r2SCAN meta-GGA gives Pb3 Se2 Te1 (No. 10) a calculated E_gap of 0.5 eV.

HSE06 hybrid DFT gives O6 Pb1 Sr1 Te1 (No. 149) a calculated E_gap of 3.5 eV.

DFT (PBEsol) gives CaNiOS (Cmc21) a calculated E_gap of 0.0 eV.

HSE06+D3 predicts that C4H5N3O2 (No. 1) (at p = 2 GPa) has a calculated E_gap of 3.1 eV.

HSE06 hybrid DFT predicts that SnSi2 (Pmna) (+3% uniaxial strain along [010]) has a calculated E_gap of 0.0 eV.

PBEsol+DMFT gives Ba1 Cr1 Se3 (No. 221) (constrained to the BaMoSe3 lattice) a calculated E_gap of 0.0 eV.

DFT-LDA predicts that Hf6ScGaN (F-43m) has a calculated E_gap of 0.0 eV.

HSE06@PBE gives ordered Hf0.5Zr0.5O2 (No. 88) (biaxially strained by +0.5% in the (001) plane) a calculated E_gap of 6.2 eV.

OFR2 gives Ca2 Ni2 O5 (No. 123) a calculated E_gap of 0.0 eV.

DFT-LDA predicts that Au4 Ga1 (No. 121) has a calculated E_gap of 0.0 eV.

HSE06 hybrid DFT predicts that Al5 Cu2 Ni2 Rh1 (No. 99) (biaxially strained by -0.5% in the (001) plane) has a calculated E_gap of 0.0 eV.

PBEsol0 gives C8H7ClO2Ru (No. 2) (at p = 4 GPa) a calculated E_gap of 4.6 eV.

r2SCAN meta-GGA gives As1 Cr2 Ir1 O8 (No. 65) (remark: doubtful) a calculated E_gap of 0.0 eV.

evGW@r2SCAN predicts that Ge2 Sb1 Sc1 Te5 (No. 156) has a calculated E_gap of 0.6 eV.

HSEsol predicts that Co2 Ga2 Se5 (No. 164) (constrained to the Mn2Ga2Se5 lattice) has a calculated E_gap of 0.0 eV.

HSEsol gives O1 S1 Zr1 (No. 129) (constrained to the UOS lattice) a calculated E_gap of 2.0 eV.